Simulation summary

| compound | space group | system | functional | result |
|---|---|---|---|---|
| TaAl | Pm-3m, no. 221 | - | WC | average volume per atom 16 Å3/atom |
| W2Mo2S7Se | P3m1, no. 156 | +2% biaxial strain in the (0001) plane | PBE+D3(BJ) | strain-induced change in total energy 11.65 meV atom⁻¹; average in-plane normal stress (+ tensile, − compressive) 5.291 GPa |
| BaPbHfZrO6 | Pmmm, no. 47 | - | HSE06@PBE | computed bandgap energy 4.6 eV |
| Co4B3 | C2/c, no. 15 | - | r2SCAN meta-GGA | magnetic moment 0.5 μB per atom |